According to MACE-MPA-0 (machine-learned potential), the (100) surface of tetragonal WPt₂Ni (I4/mmm) (slab thickness = 5.7 Å) has a γ_surf of 2.31 J/m^2.